Task: estimate the r2SCAN+rVV10 result for ordered BaSe1.5S0.5 [No. 1].
Answer: rms displacement at 298 K (S, a) 0.141 Å, rms displacement at 298 K (S, b) 0.129 Å and rms displacement at 298 K (S, c) 0.137 Å

Q: What does r2SCAN give for GdRu2B2 [No. 70]?
A: The rms displacement at 298 K (B, a) is 0.095 Å, the rms displacement at 298 K (B, b) is 0.078 Å and the rms displacement at 298 K (B, c) is 0.086 Å.

Task: estimate the r2SCAN result for Ca2GeO4 [No. 70].
Answer: rms displacement at 298 K (Ca, a) 0.082 Å, rms displacement at 298 K (Ca, b) 0.087 Å, rms displacement at 298 K (Ca, c) 0.079 Å, rms displacement at 298 K (Ge, a) 0.068 Å, rms displacement at 298 K (Ge, b) 0.071 Å and rms displacement at 298 K (Ge, c) 0.072 Å

Task: estimate the r2SCAN+U result for K2MnF5·H2O [P21/m].
Answer: rms displacement at 298 K (K, a) 0.151 Å, rms displacement at 298 K (K, b) 0.146 Å, rms displacement at 298 K (K, c) 0.179 Å, rms displacement at 298 K (Mn, a) 0.122 Å, rms displacement at 298 K (Mn, b) 0.091 Å and rms displacement at 298 K (Mn, c) 0.132 Å